Calculated properties

Q: What does r2SCAN+U+rVV10 give for NaMnO2 (#62)?
A: The computed Eg is 2.50 eV.

Task: estimate the vdW-DF-cx result for Si2O3ClF (P3).
Answer: computed Eg 5.81 eV

Q: What does r2SCAN give for AgOCN (#11)?
A: The computed Eg is 3.35 eV.

Q: What does HSE06 give for CsYSe2 (#194)?
A: The computed Eg is 2.70 eV.

Q: What does HSE06 give for Sr3Al2P4 (#15)?
A: The computed Eg is 1.97 eV.

Q: What does evGW0 give for ordered Cs0.5Rb0.5H (#166)?
A: The computed Eg is 5.29 eV.

Task: estimate the r2SCAN+rVV10 result for CsLiMgI4 (#23).
Answer: computed Eg 4.63 eV

Task: estimate the HSE06 result for CsBrF6 (#148).
Answer: computed Eg 5.26 eV

Q: What does HSE06 give for Li3CuS2 (#156)?
A: The computed Eg is 2.46 eV.

Task: estimate the G0W0 with spin-orbit coupling result for NaBS2O8 (#82).
Answer: computed Eg 10.19 eV

Q: What does r2SCAN+rVV10 give for Cs2BeMn2Te4 (P42/nnm)?
A: The computed Eg is 2.01 eV.

Task: estimate the r2SCAN result for NaTl3Se4 (#125).
Answer: computed Eg 0.95 eV